First-principles data

We ran r2SCAN on monoclinic Hf₂IrGe₂ (hafnium iridium germanide) (C2/m) and found that its absorption of a small sphere in water (400 to 700 nm) is 11 μm²/μm³ and its absorption of a small sphere in water (700 to 1350 nm) is 4.8 μm²/μm³.

We ran r2SCAN+rVV10 on monoclinic Cs₃La₂CeS₆ (cesium lanthanum cerium sulfide) (C2/m) and found that its site moments (Ce) is 1.00 μB.

When monoclinic CaSO₃ (P2₁/m) is calculated with r2SCAN, the electrons per atom (filled shells, S 3p) is 2.1, the band centre from the valence band top (filled shells, S 3p) is -5.49 eV, the electrons per atom (filled shells, O 2p) is 5.0 and the band centre from the valence band top (filled shells, O 2p) is -3.60 eV.

When Nb3SiTe6 (Pnma) is calculated with HSE06, the sizes of the largest moments within atomic spheres (Nb) is 0.39 μB.